Calculated properties

At the r2SCAN+rVV10 level, a free-standing (001) slab of antipolar orthorhombic (Pbca) ZrO2 with 4 cation layers (indexed on a 10.1 × 5.3 × 5.1 Å cell, bare) (remark: not checked against measurements; it may have no barrier to the lower form; only metastable) shows an E_rel with respect to the lowest minimum located for this film of 106 meV per cation.